Simulation summary

PET-OMat-S (machine-learned potential) run on Y₄BS₃ in Cmmm finished: Debye temperature from elastic constants = 423.5 K
DFT-LDA run on Cs₂KRbTe₄Se₂ in Cm (remark: doubtful: it includes the strain energy of another functional's geometry) finished: mixing energy relative to Cs₂KRbTe₆ and Cs₂KRbSe₆ in the Cm structure = 59.77 meV per atom
PET-OMAD-S (machine-learned potential) run on Nb₅Mo₇Pt₂Al₂ in Pm, neutral molybdenum-on-aluminum antisite (MoAl) (next to 7 Mo and 5 Nb), 32-atom cell, from the pure elements finished: formation enthalpy = 1.1 eV
HSE06 hybrid DFT run on LaIrSbO in P4/nmm, neutral iridium-on-lanthanum antisite (IrLa), 32-atom cell, from the pure elements (remark: doubtful: it includes the strain energy of another functional's geometry) finished: formation enthalpy = 6.6 eV
vdW-DF-C09 run on Pt₃Al in P4/mbm, aluminum-site scandium (ScAl), 1 in 8 finished: near-Fermi-level density of states (DOS, window half-width ≈ 0.4 eV) = 0.587 states/eV per atom
HSE06 hybrid DFT run on LiNbO3-type zinc metagermanate in R3c, zinc-site hafnium (HfZn), 1 in 8 finished: calculated largest gap near E_F = 3.266 eV, calculated HOMO-LUMO energy gap ΔE_HL = 3.266 eV
DFT (PBEsol) run on TaWMo₂ in P4/mmm finished: formation energy from the elements = -0.1 eV/atom
PET-MAD-S 1.6 (machine-learned potential) run on Mo₂Ga₂C in P6₃/mmc finished: Hill shear modulus = 73.17 GPa, VRH-averaged elastic modulus E = 190.1 GPa, elastic modulus C11 = 229.7 GPa, elastic modulus C12 = 96.00 GPa, elastic modulus C13 = 112.3 GPa, elastic modulus C33 = 348.8 GPa
HSE06 hybrid DFT run on Ag5InSn in P4/mmm, Sb substituting for Sn, 1 in 4 (remark: doubtful) finished: substitution energy E_sub = -0.2 eV
rMS-RPBEl run on (010) Fr₂Na₃Br₅ surface in C2/m, 7.0 Å film finished: electron affinity = 1.5 eV
r2SCAN meta-GGA run on NaAgC₂N₂ in R3̄m, silver-site mercury (HgAg), 1 in 4 finished: length of lattice vector a = 3.559 Å, c-axis length = 27.42 Å, ΔV_atom/V_atom = -2.917 %
r2SCAN+rVV10 run on IrNi₃CuAl₅ in P4mm finished: volume per atom = 12 Å3/atom
PET-MAD-S 1.6 (machine-learned potential) run on Sn₃GeSi₂ in Cm, tin-site lead (PbSn) (site 2 of 6), 1 in 18 finished: substitution energy E_sub = 0.5 eV
r2SCAN0 run on Li₂CoSnS₄ in Pc finished: calculated largest gap near E_F = 4.101 eV, calculated HOMO-LUMO energy gap ΔE_HL = 4.101 eV, largest atomic spin magnetic moment = 2.651 Bohr magnetons; vs measured: band gap 2.42 eV (monoclinic)
r2SCAN meta-GGA run on TiTa2Fe3 in P4/mmm, Cu substituting for Fe (14-fold site), 1 in 12 (remark: doubtful) finished: near-Fermi-level density of states (DOS, window half-width ≈ 0.4 eV) = 0.692 states/eV per atom, spin polarization near the Fermi level = 35.03 %, total magnetization of the cell = 7.403 Bohr magnetons, largest atomic spin magnetic moment = 1.565 Bohr magnetons
r2SCAN meta-GGA run on Hf₃Ge₂ in P4/mbm, germanium-site tungsten (WGe), 1 in 12 finished: near-Fermi-level density of states (DOS, window half-width ≈ 0.4 eV) = 0.581 states/eV per atom
DD-r2SCANH run on Al₄P₃As in Pmm2, neutral arsenic-on-phosphorus antisite (AsP) (site 1 of 2), 32-atom cell finished: calculated largest gap near E_F = 2.313 eV, calculated HOMO-LUMO energy gap ΔE_HL = 2.313 eV
r2SCAN meta-GGA run on Au₂GaTe₃ in Cc, tellurium-site bromine (BrTe) (site 3 of 3), 1 in 18 finished: substitution energy E_sub = -0.5 eV
revTPSS run on Sn₃Ge₅ in P4̄3m finished: volume per atom = 27 Å3/atom
HSEsol run on (110) Fe₆PtPdNi₂ surface in P4mm, 7.5 Å film (remark: doubtful: it includes the strain energy of another functional's geometry) finished: E_surf = 2.2 J/m^2
HSE06+D3 run on AsP₅ in Cm finished: volume per atom = 20 Å3/atom
optB88-vdW run on Ba3FeTa2O9 in P-3m1, neutral Fe-on-Ta antisite, 30-atom cell, from the pure elements (remark: doubtful: it includes the strain energy of another functional's geometry) finished: formation enthalpy = 5.7 eV
DFT-LDA run on ZrSnSe₄, 2D sheet (remark: doubtful) finished: electron affinity = 4.9 eV
r2SCAN+SOC run on (101̄0) thorium nitride fluoride surface in R3̄m, 6.9 Å film finished: electron affinity = 2.4 eV